With optB88-vdW, we obtain for C5H4N2O2 [P21/m] (at 1 GPa) a calculated smallest direct gap of 2.714 eV.

With HSE03, we obtain for ordered CdS0.8Se0.2 [I4/m] ([001] axis strained uniaxially by +1%) an E_onset (α = 10 μm⁻¹) of 2.987 eV, a R(589 nm) of 25.98 %, a refractive index n (λ = 589 nm) of 3.079, an extinction coefficient k at 589 nm of 0.007, a refractive index n (λ = 193 nm) of 1.615 and an extinction coefficient k at 193 nm of 1.972.

With MACE-MPA-0 (machine-learned potential), we obtain for La2Pt4InSi3 [P-4m2] (+1% biaxial strain parallel to (001)) a volume per atom of 19.9 Å³ per atom.

With r²SCAN+D3(BJ), we obtain for LuInS3 [Cmc21] an average electron effective mass of 0.42 m_0.